Computed values

Σ11 (441)/(-2-25)[1-10] asymmetric tilt grain boundary in rock-salt MgO by r2SCAN meta-GGA -> smallest Mg-Mg interatomic spacing 2.47 angstrom, closest Mg-O distance 1.88 angstrom, smallest O-O interatomic spacing 2.68 angstrom